Computed values

La2Ni2Ga in Immm; HSE06; calculated band gap: 0.00 eV
CdMnCr4Se8 in F-43m, cubic, same cell size and shape as MgMnCr4Se8; r2SCAN; calculated band gap: 0.75 eV
Sc4Se3SCl4 in Fmm2, +1% biaxial strain in the (001) plane; TASK; calculated band gap: 2.48 eV
In5N2PAs2 in R3m, rhombohedral, ε_biax = +1.6% in the (0001) plane; HISS; calculated band gap: 0.00 eV
Sn2PbSiO8 in C2/m, on the lattice of Sn2GeSiO8; DD-r2SCANH; calculated band gap: 4.26 eV
LiTiRhPb in F-43m, cubic; DD-r2SCANH; calculated band gap: 1.38 eV
Sc3Rh2 in P-3m1, trigonal, same cell size and shape as Sc3Pt2; SCAN; calculated band gap: 0.00 eV
SrTiO3 in P2_1/m, monoclinic, uniaxial [001] strain of +1.5%; HISS; calculated band gap: 6.58 eV [experiment: unstrained SrTiO3 (perovskite, Pm-3m): band gap = 3.3 eV]
Sr3GeO5 in P-43m, cubic; HSE12; calculated band gap: 4.31 eV
In4AlP4Sb in R3m, rhombohedral; r2SCAN50; calculated band gap: 2.19 eV
alpha-Bi2O3 in P21/c, +1.6% biaxial strain in the (001) plane, other dimensions held; HSE06; calculated band gap: 3.41 eV [experiment: unstrained Bi2O3 (α, monoclinic, P21/c): band gap = 2.8 eV]
MgV2S2O4 in C2/m, monoclinic; SCAN; calculated band gap: 1.52 eV
NaScSTe in Cc, monoclinic; HSE06; calculated band gap: 2.44 eV
Zr6FeIn2 in P-62m, hexagonal; HSE06; calculated band gap: 0.00 eV
9R perovskite BaSiO3, -4.5% strain along [1-100], no Poisson relaxation; r2SCAN; calculated band gap: 4.92 eV
AgNbWAl9 in Fmm2; HSE06; calculated band gap: 0.00 eV
Sc2HfSnC in P4/mmm, tetragonal; LDA; calculated band gap: 0.00 eV
Heusler Ru2MnGa; LDA (remark: not the ground state); calculated band gap: 0.00 eV
21R-SiC in R3m; HISS; calculated band gap: 3.26 eV [experiment: band gap = 2.86 eV (21R, exciton energy gap, at 4.2 or 6 K)]
Sr3AsFBr2 in P4/mmm; HSE06; calculated band gap: 2.35 eV
InGaAl2N4 in P-42m, tetragonal, (110) in-plane biaxial strain of +2.4%, no out-of-plane cell relaxation; HSE06; calculated band gap: 2.72 eV
Ir2PdGa3 in P4/mmm, tetragonal; vdW-DF3-opt2; calculated band gap: 0.00 eV
Mg2ZrGeN4 in Pmn2_1, orthorhombic; LDA; calculated band gap: 2.87 eV
Ru2CuAl6 in P-3m1, trigonal; PBEsol; calculated band gap: 0.00 eV